RuFe2Ni in P4/mmm
functional: MACE-MPA-0 (machine-learned potential)
volume per atom: 12.3 Å^3/atom

HfZr2TiSi4 in Pm
functional: DFT-PBE
density of states N(E) averaged over approximately E_F ± 0.4 eV: 0.348 states/eV per atom

cesium triiodide (CsI3) in Pnma, No. 62, (001) face, 10.5 Å film
functional: DFT-PBE
E_vac − E_CBM: 4.07 eV

TaSTe in R3m, No. 160
functional: LDA (VWN)
density of states N(E) averaged over approximately E_F ± 0.2 eV: 0.728 states/eV per atom
average electron speed at the Fermi level: 3.917 10⁵ m/s

MoSeTe in P-6m2, No. 187, Bi incorporated on the Te sublattice, 1 in 8
functional: PET-MAD-S 1.6+D3(BJ) (machine-learned potential)
ΔE_sub: 0.90 eV

yttrium niobate (YNbO4) in P21, No. 4
functional: PW91
computed band gap: 2.62 eV
experiment: YNbO4 (C2/c): optical gap 4.4 eV (luminescence excitation spectrum)

titanium(II) sulfide (TiS), (11-20) film, about 8 Å thick, with Se for the outermost S
functional: DFT-PBE
⟨d_NN⟩: 2.463 Å
geometric thickness (center to center of the outermost atoms): 7.215 Å
distance from a substituted site to the nearest host atom in the film: 2.552 Å

ordered HfSi0.5Ge0.5O4 in Cm, No. 8
functional: DFT (r2SCAN)
remark: doubtful: it includes the strain energy of another functional's geometry
formation energy referenced to the Ima2 phases of HfSiO4 and HfGeO4: 0.827 meV per atom

Sn3Se2S4 in P-1, No. 2, sheet, 2 layers
functional: PBE+D3(BJ)
ionisation energy: 6.40 eV

NbMoB4 in Immm
functional: rSCAN
remark: doubtful: it includes the strain energy of another functional's geometry
formation energy from the elements: -0.50 eV per atom

r-BN in R3m, sheet, 1 layer
functional: r²SCAN+rVV10
⟨d_NN⟩: 1.443 Å
geometric thickness (center to center of the outermost atoms): 0.000 Å
length of lattice vector a: 2.500 Å

TiBiRu2O6 in R3
functional: r²SCAN+rVV10
density of states N(E) averaged over approximately E_F ± 0.4 eV: 0.419 states/eV per atom
spin polarisation near the Fermi level: -62.54 %
largest local spin magnetic moment μ_spin: 0.542 μB

LaSi2TaO8 in I-4m2, No. 119, (100) face, 3.4 Å film
functional: HSE06@PBE
computed band gap: 3.78 eV

InScGaAlO6 in R3, No. 146
functional: DFT (LDA)
volume per atom: 10.3 Å^3/atom

FeCo2 in P-3m1, No. 164, (0001) face, 12.1 Å film
functional: DFT-PBEsol
⟨d_NN⟩: 2.453 Å
vertical distance between the film's topmost and bottommost nuclei: 10.06 Å
smallest interatomic separation: 2.443 Å

ScInSi2O7 in C2, No. 5
functional: DFT-PBE
CBM effective mass: 0.53 mₑ

NbTi3C4 in R-3m
functional: DFT-PBE
length of lattice vector a: 3.098 Å
unit-cell edge length c: 30.23 Å

Al2CoCu in P4/mmm, No. 123
functional: AM05
density of states N(E) averaged over approximately E_F ± 0.4 eV: 0.448 states/eV per atom

hexagonal close-packed zirconium, (0001) face, 7.8 Å film
functional: DFT-PBE
⟨d_NN⟩: 3.110 Å
vertical distance between the film's topmost and bottommost nuclei: 4.980 Å
smallest interatomic separation: 3.110 Å

VTaC2 in P4/mmm, No. 123, (110) face, 4.4 Å film
functional: DFT-PBE
⟨d_NN⟩: 2.074 Å
vertical distance between the film's topmost and bottommost nuclei: 2.212 Å
smallest interatomic separation: 2.034 Å

bulk Janus 3R-MoSSe, sheet, 2 layers
functional: DFT (LDA)
remark: doubtful
E_vac − E_CBM: 5.12 eV

hcp zinc, substitutional Cd, 1 in 36
functional: DFT-PBEsol
remark: doubtful
ΔE_sub: 0.63 eV

Ti4CN in I-4m2, (100) surface, 4.2 Å film
functional: DFT-PBEsol
⟨d_NN⟩: 2.057 Å
vertical distance between the film's topmost and bottommost nuclei: 2.394 Å
smallest interatomic separation: 2.030 Å

Na4Zn2SnGeO8 in P-1
functional: MACE-MPA-0+D3(BJ) (machine-learned potential)
speed of sound (shear waves, polycrystal): 3.530 km s⁻¹
θ_D from elastic constants: 523.9 K